Within WC, InSnF5 (space group Immm) (+1.5% biaxial strain parallel to (001), zero out-of-plane strain) is found to have a calculated smallest direct gap of 3.062 eV.